SrHOBr (11-20) surface (space group P63mc), 6.2 Å thick film by PBEsol -> electron affinity χ 1.8 eV